Computed values

Formula, Symmetry, System, Functional, Remark, Result
Os2S5, C2/m, -, TM, doubtful, DOS near E_F (about ±0.2 eV) 0.367 states/eV per atom
SnAuIn, F-43m, on the lattice of InNiSn, DFT (PBEsol), -, DOS near E_F (about ±0.2 eV) 0.250 states/eV per atom; mean Fermi speed 11.41 10⁵ m/s; direction-averaged ω_p 6.805 eV; direction-averaged ρλ 12.99 10⁻¹⁶ Ω m²
CuTi2Ge, P4/mmm, -, r2SCAN+SOC, -, DOS near E_F (about ±0.2 eV) 0.908 states/eV per atom
Ba2TiTaO6, P4/mmm, on the lattice of Ba2AlTaO6, hybrid DFT (HSE06), -, DOS near E_F (about ±0.2 eV) 0.130 states/eV per atom
AgBaO2, P4/mmm, -, hybrid DFT (HSE06), -, DOS near E_F (about ±0.2 eV) 0.125 states/eV per atom
NiZr3O, Cmcm, -, DFT (PBEsol), -, DOS near E_F (about ±0.2 eV) 0.668 states/eV per atom
NiRhTi2, P4/mmm, on the lattice of Sc2RhNi, DFT (PBEsol), -, DOS near E_F (about ±0.2 eV) 1.545 states/eV per atom; mean Fermi speed 2.480 10⁵ m/s
SnPtAgLi, F-43m, on the lattice of LiMgPtSn, DFT (r2SCAN), -, DOS near E_F (about ±0.2 eV) 0.302 states/eV per atom; mean Fermi speed 10.85 10⁵ m/s